compound, symmetry, method, a [angstrom], b-axis length [angstrom], cell parameter along the c axis [angstrom], calculated density [g cm⁻³], average distance from each atom to its closest neighbor [angstrom], Sn–neighbour distance averaged over the 6 closest atoms [angstrom]
AuAgSn2, Pmma, PBEsol, 5.539, 4.334, 7.501, 10.00, 2.812, 2.859